Simulation summary

the gas-phase reaction Cr(CO)5(NCMe) → Cr(CO)4(NCMe) + CO (NCMe: acetonitrile) was studied in ωB97M(2)//PBE0-D3(BJ) (remark: this method missed its lab check), where its BDE at 298 K equals 163.6 kJ mol⁻¹.
Within ωB97M-V//PBE0-D3(BJ), the gas-phase reaction Sn(NMe2)3(OiPr) → Sn(NMe2)3 + OiPr (remark: not checked against measurements) is found to have a BDE at 298 K of 318.8 kJ mol⁻¹, a reaction Gibbs free energy at 298 K and 1 bar of 262 kJ mol⁻¹, a reaction Gibbs free energy at 500 K and 1 bar of 221 kJ mol⁻¹ and a reaction Gibbs free energy at 700 K and 1 bar of 180 kJ mol⁻¹.
the gas-phase reaction Y(guan)3 → Y(guan)2 + guan (guan: N,N'-diisopropyl-2-dimethylamidoguanidinato) was studied in PBE0-D3(BJ) (remark: not checked against measurements; the functionals disagree widely), where its BDE at 298 K equals 482.2 kJ mol⁻¹ and its ΔrS(298 K, 1 bar) equals 254 J/(mol K).
the gas-phase reaction Si(OMe)3(SH) → Si(OMe)3 + SH was studied in ωB97M(2)//PBE0-D3(BJ) (remark: not checked against measurements), where its BDE at 298 K equals 410.5 kJ mol⁻¹.
Within ωB97M(2)//PBE0-D3(BJ), the gas-phase reaction AsI3 → AsI2 + I is found to have a BDE at 298 K of 180.7 kJ mol⁻¹.
the gas-phase reaction Hf(NH2)(NMe2)3 → Hf(NH2)(NMe2)2 + NMe2 was studied in r²SCAN-D4//PBE0-D3(BJ) (remark: not checked against measurements), where its BDE at 298 K equals 359.5 kJ mol⁻¹.
the gas-phase reaction Ti(iPr)(OMe)3 → Ti(OMe)3 + iPr was studied in ωB97M(2)//PBE0-D3(BJ), where its BDE at 298 K equals 213.9 kJ mol⁻¹.
Within ωB97M-V//PBE0-D3(BJ), the gas-phase reaction Ag(tfac) → Ag + tfac (tfac: trifluoroacetylacetonato) (remark: not checked against measurements) is found to have a BDE at 298 K of 265.5 kJ mol⁻¹, a reaction Gibbs free energy at 298 K and 1 bar of 225 kJ mol⁻¹, a reaction Gibbs free energy at 500 K and 1 bar of 197 kJ mol⁻¹ and a reaction Gibbs free energy at 700 K and 1 bar of 169 kJ mol⁻¹.